Calculated properties

chalcopyrite CuGaTe2 (space group I-42d), Cr substituting for Ga (CrGa), site fraction 1/10
functional: HSEsol
total spin moment per cell: 3 Bohr magnetons
largest local spin magnetic moment μ_spin: 3.714 Bohr magnetons

Zr2PdAu3 (space group P4mm), Li substituting for Pd (LiPd), site fraction 1/4
functional: r²SCAN
ΔE_sub: 1.30 eV

Pb3SSe2 (space group C2/c), (010) surface, t_film = 19.2 Å
functional: PBEsol
E_surf: 0.45 J m-2

Pt7Al (space group Fm-3m), neutral Pt vacancy (next to 12 Pt), 32-atom cell
functional: PBEsol+SOC
density of states within about 0.4 eV of the Fermi energy: 0.964 states/eV per atom

MnPt5 (space group C2/m)
functional: r²SCAN
remark: not the ground state
lattice parameter a: 4.796 angstrom
unit-cell edge length b: 8.402 angstrom
c-axis lattice parameter: 4.789 angstrom
crystallographic density D_x: 18.82 g/cm3
average distance from each atom to its closest neighbor: 2.762 angstrom
conventional-cell β: 109.6 deg

rock-salt GaN, vanadium substituting for Ga, site fraction 1/16
functional: r²SCAN
lattice parameter a: 4.220 angstrom
avg. dopant–NN distance (6 neighbors): 2.124 angstrom
atomic volume change ΔΩ/Ω_0: 0.241 %

SrMg9Y2 (space group R-3m), neutral Y monovacancy (VY), vs. pure elements, 48 atoms/cell
functional: r²SCAN
ΔE_f: 2.10 eV

Sc2InN (space group Cmcm), neutral N monovacancy (VN), supercell size: 32 atoms
functional: HSEsol
density of states within about 0.4 eV of the Fermi energy: 0.474 states/eV per atom

Y3Rh2NiIn3 (space group P-62m), (10-10) surface, t_film = 19.3 Å
functional: HSE06
computed bandgap: 0.00 eV

CoPtGeSi (space group Pmc2_1), Ga substituting for Co (GaCo), site fraction 1/8
functional: optPBE-vdW
density of states within about 0.4 eV of the Fermi energy: 0.308 states/eV per atom

Zr3NbAl2C2 (space group P3m1), (11-20) surface, t_film = 8.1 Å
functional: PBEsol
density of states within about 0.2 eV of the Fermi energy: 0.639 states/eV per atom

BaCaPb (space group Pnma), (001) surface, 9.6 Å film
functional: PBEsol
E_surf: 0.57 J m-2